crystal & space group & theory & formation energy [eV/atom] \\
\hline
Nb2PS10 & P21212 & r2SCAN+D4 & -0.70 \\
LaInO & P4/nmm & HSE06 hybrid DFT & -2.13 \\
Mn3Ge2 & R-3m & r2SCAN meta-GGA & -0.12 \\
ScFe10Si2 & C2/m & r2SCAN meta-GGA & -0.19 \\
lithium dichromate (Li2Cr2O7) & C2/c & r2SCAN meta-GGA & -1.99 \\
Ca11(CN2)2N6 & P42/mnm & r2SCAN meta-GGA & -0.99 \\
Zn3In2Te6 & R3 & r2SCAN meta-GGA & -0.51 \\
SrV2O5 & Pmmn & r2SCAN meta-GGA & -2.93 \\